| formula | space group | experimental value | method | result |
|---|---|---|---|---|
| rhombohedral Ba5OS4 | R-3m, No. 166 | - | HSE06 | calculated least direct gap 3.23 eV |
| trigonal CsAsTeO6 | P312, No. 149 | - | HSE06 | calculated least direct gap 5.08 eV |
| hexagonal RbMnVO4 | P63, No. 173 | - | HSE06 | calculated least direct gap 3.68 eV |
| cubic Ca6ZrO8 | Fm-3m, No. 225 | - | HSE06 | calculated least direct gap 5.76 eV |
| α-MnMoO4 | C2/m | density = 4.05 g/cm³ (α, 297 K, pycnometry) | r2SCANh | calculated least direct gap 3.10 eV; density 4.19 g/cm³; energy above competing phases 11 meV/atom |
| monoclinic Ba(N3)Cl | P21/m, No. 11 | - | HSE06 | calculated least direct gap 5.54 eV |